First-principles data

Task: estimate the rev-vdW-DF2 result for CHC(CF3)O adsorbed on Ru(0001) (remark: this method missed its lab check).
Answer: formation energy (against CH4(g), H2O(g), HF(g) and H2(g)) 4.22 eV

Q: What does PBEsol give for a random distribution of C on the Si sublattice of NiSi2 (Fm-3m) (5.8 defects per 100 lattice sites, i.e. 9% of the Si sublattice) (remark: many defects may have changed form on relaxing)?
A: The density is 4.89 g/cm³ and the volume change from the perfect crystal with as many sites (uncertain by 0.5 points or more) is -2.9 %.

Task: estimate the ωB97M-V//r2SCAN+rVV10 result for the reaction Ru(chd)(CO)3 → Ru(chd)(CO)2* + CO (Ru(chd)(CO)3 = tricarbonyl(1,3-cyclohexadiene)ruthenium) at a full inhibitor layer of butanal (bound by butanal → C4H8O*; 0.9 per nm²) on amorphous Si3N4 with surface densities of 4.3 NH2 and 4.3 NH per nm² (A = 1.16 nm² per cell) (remark: not checked against measurements; its edge-sharing tetrahedra may be unusually reactive; one patch of a glass that a learned potential made; the slab has a lower form).
Answer: reaction energy (from the separated reactants to the adsorbed products) -0.13 eV and reaction energy (from the separated reactants to the separated products) 0.12 eV

Q: What does RPBE give for ruthenium in place of aluminum at an asymmetric 52.2° Σ75 (3 -4 0)/(2 -11 10) grain boundary in RuAl with the CsCl structure (antisite coverage 5.99 atoms/nm², most stable arrangement identified) (remark: not checked against measurements)?
A: The segregation energy from a substitutional site in bulk RuAl (negative if bound) (mean per antisite atom) is -0.66 eV.

Q: What does HISS + one-dimensional multiphonon theory with HSE06 coupling give for a Ru_Hf center in monoclinic HfO2 (P21/c) (overall spin moment 3 μB when the defect charge is +1, 2 μB when it is 0) (remark: the host also self-traps holes; depends on where the coupling is taken; such values missed their lab check badly, and real capture can be far faster)?
A: The direct multiphonon capture cross-section at 300 K (hole capture at charge 0) is 4.9e-20 cm².

Q: What does transition-state theory on r2SCAN+rVV10 (no better than guessing on published processes) give for the initial uptake of (cyclopentadienyl)tris(dimethylamido)hafnium after the inhibitor trimethoxy(propyl)silane (100 Pa; a layer with a one-molecule gap in each cell wherever it stays) on bare Ru(0001) versus amorphous HfO2 with 6.7 OH per nm² (precursor at 10 Pa) (remark: this method missed its lab check on sticking probabilities; first steps on ideal surfaces, not a film's selectivity; one patch of a glass that a learned potential made; this approach missed its lab check on selectivity; uptake on Ru(0001) may be too high)?
A: The log10 of the uptake rate on Ru(0001) over that on HfO2 (150 °C) is 16.2.

Q: What does harmonic transition-state theory on optB88-vdW//rev-vdW-DF2 give for the reaction cyclo[CH(SiH2)CHCHCHCH]* → (Cp)* + SiH2* on Si-terminated PtSi(011) (axes b < a < c) (remark: the same calculation in rev-vdW-DF2 missed its lab check on barriers; a much lower path may exist)?
A: The log10 of the forward rate constant in s⁻¹ (200 °C) is 1.7, the log10 of the forward rate constant in s⁻¹ (300 °C) is 3.9, the log10 of the forward rate constant in s⁻¹ (400 °C) is 5.4 and the log10 of the backward rate constant in s⁻¹ (300 °C, per site at unit coverages) is 8.5.

Q: What does r2SCAN give for an O atom (bonded to 2 In and 1 Zn; 2.98 Å from the defect) at an O vacancy (charge +2; the missing O was bonded to 2 Ga and 1 Zn; nearest metals Ga at 2.3 Å, Zn at 2.7 Å, Ga at 3.2 Å, Ga at 3.4 Å and Zn at 3.5 Å) in amorphous mixed oxide of indium, gallium and zinc in the atomic proportions 1:3:2 (remark: not checked against measurements; a learned potential made the glass; without the cell's charged background, about 0.2 eV higher per unit of positive charge; with the core hole its sign may differ)?
A: The initial-state O 1s binding-energy shift (relative to its element's mean in the defect-free film) is -0.46 eV and the initial-state O 1s binding-energy shift (relative to the same atom without the defect) is 0.30 eV.

Q: What does rev-vdW-DF2 give for SiH3SiH2SiH2 adsorbed on Si-terminated C49-TiSi2(021) (axes a < c < b)?
A: The net Bader charge on the adsorbate is -0.22 e, the work function change on adsorption (one adsorbate per 1.36 nm²) is -0.34 eV and the highest harmonic wavenumber of the adsorbate is 2144 cm-1.

Task: estimate the ωB97M-V//ωB97X-D3(BJ) result for the gas-phase dissociation ZrCp2Cl⁺ → ZrCp2⁺ + Cl (remark: not checked against measurements).
Answer: dissociation energy at 0 K 4.37 eV

Q: What does CCSD(T)//ωB97X-D3(BJ) give for the gas-phase dissociative ionization e⁻ + TeH(vinyl) → TeH + C2H3⁺ + 2 e⁻ (remark: not checked against measurements)?
A: The thermochemical threshold energy at 0 K is 11.18 eV.

Task: estimate the r2SCAN+rVV10 result for Ba-doped monoclinic ZrO2 (P21/c) with Ba on 6.25% of cation sites and charge-compensating vacancies on 3.12% of O sites (epitaxially strained to the (111) plane of the polar phase at +2% biaxial strain, in its own lowest-energy orientation, single Zr30Ba2O62 SQS) (remark: not checked against measurements).
Answer: mean static permittivity (at fixed strain) 21.4, static permittivity normal to the film (at fixed strain, with its long axis at about 55° to the film's normal, its twofold axis at about 55° to the film's normal and the normal within its obtuse angle) 22.6, mean optical permittivity 4.95, lowest principal static permittivity (at fixed strain) 18.3, middle principal static permittivity (at fixed strain) 22.7 and highest principal static permittivity (at fixed strain) 23.2